DFT results

Formula  Symmetry  Case  Theory  Remark  Result
MoN2Nb  P6_3/mmc  -  vdW-DF  -  electronic density of states near the Fermi level (within about 0.4 eV) 0.312 states/eV per atom
AuCuTi  P6/mmm  (1,1) superlattice  hybrid DFT (HSE06)  -  electronic density of states near the Fermi level (within about 0.4 eV) 0.512 states/eV per atom
AlAg  P-3m1  4 + 4 superlattice  DFT-LDA  -  electronic density of states near the Fermi level (within about 0.4 eV) 0.294 states/eV per atom
CoCu2  Cmcm  -  optB88-vdW  -  electronic density of states near the Fermi level (within about 0.4 eV) 0.973 states/eV per atom; electron spin polarization in an energy window around EF -63.48 %; highest spin moment of any atom 1.393 μ_B
ZrSnS2Te2  Cm  -  HISS+SOC  -  electronic density of states near the Fermi level (within about 0.4 eV) 0.197 states/eV per atom
C2CrMoNbTa  P3m1  (1,1) superlattice  DFT (r2SCAN)  -  electronic density of states near the Fermi level (within about 0.4 eV) 0.447 states/eV per atom
Al2Co2CuIn2Ni  Pmm2  (1,1) superlattice  hybrid DFT (HSE06)  -  electronic density of states near the Fermi level (within about 0.4 eV) 0.232 states/eV per atom; electron spin polarization in an energy window around EF -24.43 %; highest spin moment of any atom 1.594 μ_B
HfZrAl  C2/m  2 + 2 superlattice  r²SCAN-L  -  electronic density of states near the Fermi level (within about 0.4 eV) 0.852 states/eV per atom
paramontroseite O2V  -  -  vdW-DF-C09  -  electronic density of states near the Fermi level (within about 0.4 eV) 0.513 states/eV per atom; electron spin polarization in an energy window around EF 88.87 %; highest spin moment of any atom 1.002 μ_B
NbS2  R-3m  -  r²SCAN+rVV10  -  electronic density of states near the Fermi level (within about 0.4 eV) 0.516 states/eV per atom
Hf2Zr2C  P4mm  2 + 2 superlattice  vdW-DF-cx  -  electronic density of states near the Fermi level (within about 0.4 eV) 1.127 states/eV per atom
Hf2V2FeRuNi2  Pmm2  2 + 2 superlattice  DFT (r2SCAN)  -  electronic density of states near the Fermi level (within about 0.4 eV) 0.930 states/eV per atom
Ir2NiPt  I-4m2  -  HSE12s+SOC  -  electronic density of states near the Fermi level (within about 0.4 eV) 0.547 states/eV per atom
HfNbSSeTe2  P3m1  (1,1) superlattice  LAK  -  electronic density of states near the Fermi level (within about 0.4 eV) 0.462 states/eV per atom
Hf3Sn  Pm-3n  -  DFT (r2SCAN)  -  electronic density of states near the Fermi level (within about 0.4 eV) 1.052 states/eV per atom
Fe3MnNiPd  Pm  -  DFT (PBEsol)  doubtful  electronic density of states near the Fermi level (within about 0.4 eV) 1.036 states/eV per atom; electron spin polarization in an energy window around EF -9.46 %; highest spin moment of any atom 2.440 μ_B
ordered LaNiSnSi0.5Ge0.5  Amm2  (1,1) superlattice  OFR2  -  electronic density of states near the Fermi level (within about 0.4 eV) 0.416 states/eV per atom
FeGaHfIr  F-43m  -  DFT (PBEsol)  -  electronic density of states near the Fermi level (within about 0.4 eV) 0.318 states/eV per atom
CoGe2NiZr2  Pmc2_1  (1,1) superlattice  hybrid DFT (HSE06)  -  electronic density of states near the Fermi level (within about 0.4 eV) 0.407 states/eV per atom
AgAlGaHgO4  P3m1  (1,1) superlattice  DFT-LDA  -  electronic density of states near the Fermi level (within about 0.4 eV) 0.297 states/eV per atom
AlCoFeGaNi2Ti2  Pmm2  (1,1) superlattice  DFT (PBEsol)  -  electronic density of states near the Fermi level (within about 0.4 eV) 0.780 states/eV per atom; electron spin polarization in an energy window around EF 8.74 %; highest spin moment of any atom 0.668 μ_B
AsCuPZr2  P3m1  (4,4) superlattice  SCAN+rVV10  -  electronic density of states near the Fermi level (within about 0.4 eV) 0.438 states/eV per atom
ordered EuZnSi0.5Ge0.5  P-6m2  (1,1) superlattice  DFT (PBEsol)  -  electronic density of states near the Fermi level (within about 0.4 eV) 2.364 states/eV per atom; electron spin polarization in an energy window around EF 91.42 %; highest spin moment of any atom 6.517 μ_B
BCRu2Y4Zn2  P4/mmm  (1,1) superlattice  DFT-LDA  -  electronic density of states near the Fermi level (within about 0.4 eV) 0.496 states/eV per atom
TaW3  Immm  -  DFT-LDA  -  electronic density of states near the Fermi level (within about 0.4 eV) 0.409 states/eV per atom
AsLaPdRhSb  P4/nmm  -  MS2  -  electronic density of states near the Fermi level (within about 0.4 eV) 0.423 states/eV per atom
O2W  Pnma  -  DFT (r2SCAN)  -  electronic density of states near the Fermi level (within about 0.4 eV) 0.209 states/eV per atom
ordered InSb0.5As0.5  P4/mmm  (1,1) superlattice  DFT-LDA  -  electronic density of states near the Fermi level (within about 0.4 eV) 0.569 states/eV per atom
L12 Co3Ta  Pm-3m  -  HLE17  -  electronic density of states near the Fermi level (within about 0.4 eV) 0.987 states/eV per atom
Ge2Hf3NZr3  P-31m  (2,2) superlattice  rev-vdW-DF2  -  electronic density of states near the Fermi level (within about 0.4 eV) 0.805 states/eV per atom
O4Sr  P2/m  -  DFT (PBEsol)  doubtful: a reported test of magnetic order or of stability may not show what is said of it  electronic density of states near the Fermi level (within about 0.4 eV) 1.055 states/eV per atom
BiSbSc2  P3m1  (2,2) superlattice  DFT (r2SCAN)  -  electronic density of states near the Fermi level (within about 0.4 eV) 0.213 states/eV per atom